Calculated properties

| Formula | Symmetry | Method | Result |
|---|---|---|---|
| AuSBr | P21/c, monoclinic | r2SCAN+rVV10 shifted to the HSE06 gap | refractive index n (λ → ∞) 3.02; ion-clamped dielectric constant 9.14; index of refraction n for 589 nm light 4.25; long-wavelength Δn 0.751; 589 nm birefringence 1.579; direct-transition absorption onset at α = 1 × 10⁴ cm⁻¹ 1.97 eV |
| PbTi4(PO4)6 | R-3 | r2SCAN shifted to the HSE06 gap | refractive index n (λ → ∞) 1.86; ion-clamped dielectric constant 3.48; index of refraction n for 589 nm light 1.92; long-wavelength Δn 0.036; 589 nm birefringence 0.040; reciprocal dispersive power 23 |
| Cs4TlI5 | I4 | r2SCAN+rVV10 shifted to the HSE06 gap | refractive index n (λ → ∞) 1.81; ion-clamped dielectric constant 3.26; index of refraction n for 589 nm light 1.86; long-wavelength Δn 0.004; 589 nm birefringence 0.001; reciprocal dispersive power 20 |
| Na2In2TeS3 | C2 | r2SCAN+rVV10 shifted to the HSE06 gap | refractive index n (λ → ∞) 2.22; ion-clamped dielectric constant 4.93; index of refraction n for 589 nm light 2.36; long-wavelength Δn 0.108; 589 nm birefringence 0.122; direct-transition absorption onset at α = 1 × 10⁴ cm⁻¹ 2.82 eV |
| LaPTe | Pnma, orthorhombic | r2SCAN+rVV10 shifted to the HSE06 gap | refractive index n (λ → ∞) 3.33; ion-clamped dielectric constant 11.1; index of refraction n for 589 nm light 3.68; long-wavelength Δn 0.154; 589 nm birefringence 0.316; direct-transition absorption onset at α = 1 × 10⁴ cm⁻¹ 1.28 eV |
| KFe2Se3 | Cmcm, orthorhombic | r2SCAN shifted to the HSE06 gap | refractive index n (λ → ∞) 2.56; ion-clamped dielectric constant 6.53; index of refraction n for 589 nm light 3.13; long-wavelength Δn 0.343; 589 nm birefringence 0.618; direct-transition absorption onset at α = 1 × 10⁴ cm⁻¹ 2.19 eV |
| Cs3HTe | Pm-3m | r2SCAN+rVV10 shifted to the HSE06 gap | refractive index n (λ → ∞) 2.01; ion-clamped dielectric constant 4.05; index of refraction n for 589 nm light 2.14; reciprocal dispersive power 9.9; direct-transition absorption onset at α = 1 × 10⁴ cm⁻¹ 3.20 eV; theoretical E_onset − Eg 0.02 eV |
| Fr2KScCl6 | Fm-3m, cubic | r2SCAN+rVV10 shifted to the HSE06 gap | refractive index n (λ → ∞) 1.69; ion-clamped dielectric constant 2.85; index of refraction n for 589 nm light 1.71; reciprocal dispersive power 41; direct-transition absorption onset at α = 1 × 10⁴ cm⁻¹ 5.87 eV; theoretical E_onset − Eg 0.18 eV |
| MoF5 | C2/c | r2SCAN+U+rVV10 shifted to the HSE06 gap | refractive index n (λ → ∞) 1.73; ion-clamped dielectric constant 3.01; index of refraction n for 589 nm light 1.80; long-wavelength Δn 0.166; 589 nm birefringence 0.088; direct-transition absorption onset at α = 1 × 10⁴ cm⁻¹ 2.03 eV |
| AgCd2AlTe4 | I-42m, tetragonal | r2SCAN+rVV10 shifted to the HSE06 gap | refractive index n (λ → ∞) 2.70; ion-clamped dielectric constant 7.27; index of refraction n for 589 nm light 3.07; long-wavelength Δn 0.012; 589 nm birefringence 0.020; direct-transition absorption onset at α = 1 × 10⁴ cm⁻¹ 1.93 eV |
| NaBi2US6 | R3, rhombohedral | r2SCAN+rVV10 shifted to the HSE06 gap | refractive index n (λ → ∞) 2.80; ion-clamped dielectric constant 7.82; index of refraction n for 589 nm light 3.11; long-wavelength Δn 0.046; 589 nm birefringence 0.059; direct-transition absorption onset at α = 1 × 10⁴ cm⁻¹ 2.65 eV |
| C2H8AgN2O4Re | P-1, triclinic | r2SCAN+rVV10 shifted to the HSE06 gap | refractive index n (λ → ∞) 1.83; ion-clamped dielectric constant 3.36; index of refraction n for 589 nm light 1.87; long-wavelength Δn 0.019; 589 nm birefringence 0.023; reciprocal dispersive power 30 |